At the PBEsol ΔSCF on r²SCAN+rVV10 geometries level, a Si atom (bonded to 3 C and Cl) of intact adsorbed SiMe3Cl on clean C54 TiSi2(001) surface (coverage = 0.64/nm2) (remark: its lab check passed, but had no case like this; the thin slab distorts; the surface is metastable, as it has a lower form; at best metastable, as a reacted form is lower) shows a binding energy of the Si 2p3/2 photoemission line (zero at the Fermi level, calibrated using one measured line) of 101.97 eV and a silicon 2p3/2 core-electron binding energy shift (ΔCEBE) from the same level in the substrate of 2.81 eV.
According to HSE06 ΔSCF on r²SCAN+rVV10 geometries, a surface Si atom (bonded to 3 N, and to Si of the adsorbate; 1.4 Å below the adsorbate-free surface's top heavy atom) beside reacted SiCl2 (turned into Cl2H2NSi (with NH2 from the slab, on Si)) on β-Si3N4(0001) with 6.0 NH2 and 6.0 NH per nm² (coverage 0.67 per nm²) (remark: its lab check passed, but had no case like this; other products may be lower) has a Si 2p3/2 binding energy (referenced to the vacuum level of the adsorbate-free surface, calibrated to one measured line) of 104.60 eV and a silicon 2p3/2 core-electron binding energy shift (ΔCEBE) from the same level in the substrate of -0.08 eV.
According to r²SCAN ΔSCF on r²SCAN+rVV10 geometries, a Si atom (in H3OSi; bonded to 2 H and O, and to O of the surface) of the adsorbed product of the step O-SiH2I* + H2O → O-SiH2(OH)* + HI (earlier: SiH2I2 binds at O-H and loses I as HI) on amorphous SiO2 bearing 4.1 OH groups per square nanometer (coverage = 0.69/nm2) (remark: its lab check passed, but had no case like this; one small patch, and a learned potential made the glass; the surface is metastable, as it has a lower form; the product may have lower forms) has a Si 2p3/2 binding energy (referenced to the vacuum level of the adsorbate-free surface, calibrated to one measured line) of 107.90 eV, a silicon 2p3/2 core-electron binding energy shift (ΔCEBE) from the same level in the substrate of -0.96 eV, an initial-state contribution to the Si 2p3/2 core-level shift relative to the substrate peak of -1.28 eV and a final-state contribution to the Si 2p3/2 core-level shift relative to the substrate peak of 0.32 eV.
At the HSE06 ΔSCF on r²SCAN+rVV10 geometries level, a surface Si atom (bonded to 3 Si, and to O of the adsorbate; 0.4 Å below the adsorbate-free surface's top heavy atom) beside reacted Mo(CO)6 (split into C5MoO5 (on Si) and CO (on Si)) on bare Si(100), with buckled dimers (p(2×2)) (coverage 0.85 per nm²) (remark: its lab check passed, but had no case like this; other products may be lower) shows a Si 2p3/2 binding energy (referenced to the vacuum level of the adsorbate-free surface, calibrated to one measured line) of 105.33 eV and a silicon 2p3/2 core-electron binding energy shift (ΔCEBE) from the same level in the substrate of 1.04 eV.